Computed values

InGaZnO4 (amorphous, quench rate = 270 K/ps), O atom (bonded to 2 Ga and 1 Zn at 1.86 to 1.92 Å), defect-free, quenched sample 6
functional: LAK on r²SCAN geometries
remark: such values missed their lab check; a learned potential made the glass
¹⁷O NMR quadrupolar coupling parameter C_Q: 4.15 MHz

amorphous InGaZnO_x (In/Ga/Zn molar ratio 1/3/2), O atom (bonded to 1 Ga and 3 Zn; 3.93 Å from the defect) at interstitial H (charge -1; as H on metal; nearest metals Ga at 1.5 Å, Zn at 2.6 Å, Ga at 3.0 Å, Ga at 3.0 Å and Ga at 3.1 Å)
functional: HSE06 on r²SCAN geometries
remark: such values missed their lab check; a learned potential made the glass; usually not the lowest form at this charge
¹⁷O NMR quadrupolar coupling parameter C_Q: 2.68 MHz

amorphous InGaZnO_x (In/Ga/Zn molar ratio 4/2/3), O atom (bonded to 2 In and 1 Ga at 1.84 to 2.09 Å), defect-free, quenched sample 1
functional: DFT-r2SCAN
remark: such values missed their lab check; a learned potential made the glass
¹⁷O NMR quadrupolar coupling parameter C_Q: 4.21 MHz
asymmetry parameter η of the electric field gradient tensor: 0.34

In-Zn-O in the amorphous phase (In:Zn at. ratio 1:3), O atom (bonded to 2 In and 2 Zn at 1.90 to 2.57 Å), defect-free, quenched sample 3
functional: DFT-r2SCAN
remark: such values missed their lab check; a learned potential made the glass
¹⁷O NMR quadrupolar coupling parameter C_Q: 2.16 MHz
asymmetry parameter η of the electric field gradient tensor: 0.26